Computed values

NiSrTeO6 (#149), +2.4% biaxial strain in the (0001) plane by DD-RSH-CAM+SOC → calculated electronic band gap 4.4 eV
K2NiF4-type ZnRb2F4 by GW (G0W0@HSE06) → calculated electronic band gap 8.7 eV
RbLiBr2 (Immm), +0.75% uniaxial strain along [100] by r²SCAN+SOC → calculated electronic band gap 4.8 eV
Sc2ZrN3 (Immm), -0.5% uniaxial strain along [010] by HSE12s → calculated electronic band gap 0.0 eV
TiSc2Mg (#65) by HISS+SOC → calculated electronic band gap 0.0 eV
GaAuMgSe3 (#8), on the lattice of MgAgGaSe3 by GGA-PBEsol → calculated electronic band gap 0.0 eV
Sc2CF2 MXene (P-3m1), on the lattice of In2CF2 by HSE06 hybrid DFT → calculated electronic band gap 2.2 eV
Ta2Ca4O9 (#176) by HSE06 hybrid DFT → calculated electronic band gap 6.2 eV